Computed values

Compound & Symmetry & Method & Remark & E$_f$ [eV/atom] \\
\hline
LaCu$_2$Sn$_3$ & P6/mmm & r2SCAN meta-GGA & - & -0.2 \\
TiNb$_3$S$_8$ & C2/m & vdW-DF3-opt2 & - & -1.3 \\
Ti2NbIr9 & P-3m1 & PET-OMAD-S (machine-learned potential) & - & -0.7 \\
PtSe$_2$Cl$_6$ & P-1 & vdW-DF3-opt2 & - & -0.5 \\
Sn$_4$TiS$_4$Se$_6$ & P3m1 & r2SCAN+D3(BJ) & - & -0.7 \\
ordered MnHgSe$_{0.5}$Te$_{1.5}$ & P3m1 & rev-vdW-DF2 & not the ground state; doubtful: it includes the strain energy of another functional's geometry & 0.0 \\
Ta$_2$Ga & I4/mmm & PET-OMAD-S (machine-learned potential) & - & -0.1 \\
Ti$_5$Pd & P4/mmm & HSE06 hybrid DFT & doubtful: it includes the strain energy of another functional's geometry & -0.2 \\